r²SCAN-D4//ωB97X-D3(BJ) gives the gas-phase dissociative electron attachment e⁻ + P(NEtMe)2(OH) → P(NEtMe)(OH) + NEtMe⁻ (remark: not checked against measurements) a 0 K thermochemical limit for the reaction of 2.21 eV.

r²SCAN gives interstitial aluminum atom at a 90° Shockley partial dislocation in Si [No. 227] (Burgers vector 1/6⟨112⟩, line along ⟨110⟩, glide plane (111), core structure: glide set, with the single-period reconstruction, one defect per 15.4 Å of line) a shortest interatomic distance from Al in the bulk crystal (charge state +1) of 2.48 angstrom and a net charge on the aluminum atom from Löwdin population analysis, for the bulk defect with total charge +1 of 0.24 e.

DD-r²SCAN gives the C–P complex (Cᵢ–P_C) in 4H-SiC (h configuration on the C sublattice, M(q = +3) = 0 μ_B, M(q = +2) = 1 μ_B, with the q = +2 state metastable) (remark: it has rearranged away from the named sites; the pair isn't bound at some charges; such values missed their lab check) an emission FWHM at 0 K for electron capture in charge state +3 of 0.38 eV and a spectral width of the emission at T = 0 K (h⁺ capture, initial q = +2) of 0.53 eV.

LAK on r²SCAN geometries gives an In atom (with a share of the trapped electrons; neighbours O at 2.08, 2.15 and 2.18 Å; nearest metal In at 2.85 Å; 2.3 Å from the defect) at an O vacancy holding one H (charge -1; as H on metal; the missing O was bonded to 1 In and 2 Ga; nearest metals Ga at 1.9 Å, Ga at 2.0 Å, In at 2.3 Å, In at 3.0 Å and Zn at 3.5 Å) in amorphous 2:1:1 indium-gallium-zinc oxide (remark: such values missed their lab check, which had only other elements; a learned potential made the glass; it may ionize in a larger cell; metals trap two of the electrons, and in HSE06 such forms are almost never as stable as charge +1; the sign means little, as η is near 1) a ¹¹⁵In quadrupolar coupling constant C_Q of -169 MHz and a quadrupolar asymmetry parameter ηQ of 0.84.